DFT results

According to DFT-PBEsol, orthorhombic YRhC2 in Amm2 has a density of states within about 0.2 eV of the Fermi level of 0.208 states/eV per atom, a shear modulus (Hill average) of 78.95 GPa, a Young's modulus (Hill average) of 204.6 GPa, a Drude plasma energy (mean over directions) of 2.619 eV, a resistivity times mean free path, ρλ (mean over directions) of 30.88 10⁻¹⁶ Ω m² and a Poisson's ratio (Hill average) of 0.296.
According to optB88-vdW, orthorhombic Sn3GeSi2 in Imm2 has a density of states within about 0.2 eV of the Fermi level of 0.068 states/eV per atom.
At the DFT-PBEsol level, YZnNiSn2 in I-4m2 (on the lattice of YZnNiGe2) shows a density of states within about 0.2 eV of the Fermi level of 0.201 states/eV per atom.
According to DFT-HSE06, hexagonal YCuAs in P6_3/mmc has a density of states within about 0.2 eV of the Fermi level of 0.447 states/eV per atom.
At the DFT-r2SCAN level, orthorhombic TiNbGaAl in Pmmm (-2% (100) biaxial strain) shows a density of states within about 0.2 eV of the Fermi level of 0.488 states/eV per atom, a mean Fermi velocity of 5.334 10⁵ m/s, an energy relative to the unstrained cell of 5.989 meV/atom and a mean in-plane stress, positive in tension of -3.490 GPa.
At the DFT-HSE06 level, CsCl-type TiCu (remark: doubtful: a missing or small moment may come from starting with too little spin, or none) shows a density of states within about 0.2 eV of the Fermi level of 1.583 states/eV per atom and a mean Fermi velocity of 2.316 10⁵ m/s.
According to DFT-PBEsol, trigonal Y3As2Bi in P-3m1 (+1.6% (0001) biaxial strain) has a density of states within about 0.2 eV of the Fermi level of 0.209 states/eV per atom, an energy relative to the unstrained cell of 4.322 meV/atom and a mean in-plane stress, positive in tension of 1.661 GPa.
At the N12-SX level, trigonal TaWSe2Te2 in P3m1 shows a density of states within about 0.2 eV of the Fermi level of 0.336 states/eV per atom.